When Fe_5/TiN(111)-Ti (clean surface, Ti-terminated) (lowest flat-lying form) is calculated with PBEsol (remark: the slab's magnetism may be an artefact; its magnetic state differs between methods), the shortest Fe-Fe bond length in the cluster is 2.27 Å, the minimum distance to surface Ti atoms is 2.33 Å, the Bader charge transfer from the cluster to the support (positive when the cluster loses electrons) is -2.58 e, the μ_spin(cluster), Hirshfeld is 11.1 μ_B and the energy to detach the cluster from the support with its shape held frozen (positive if bound) is 13.22 eV.